Calculated properties

## amorphous InGaZnO4 of low density (5.24 g/cm³), Ga atom (bonded to 4 O at 1.82 to 1.87 Å) (the higher in coupling of 2 such), defect-free, quenched sample 6
r²SCAN results
remark: such values missed their lab check; a learned potential made the glass
nuclear quadrupole coupling constant C_Q of ⁷¹Ga: 15.8 MHz
asymmetry parameter η of the electric field gradient tensor: 0.40

## amorphous Ga2O3, Ga atom (bonded to 5 O at 1.86 to 2.04 Å), defect-free, quenched sample 4
r²SCAN results
remark: such values missed their lab check; a learned potential made the glass
nuclear quadrupole coupling constant C_Q of ⁷¹Ga: -16.9 MHz
asymmetry parameter η of the electric field gradient tensor: 0.63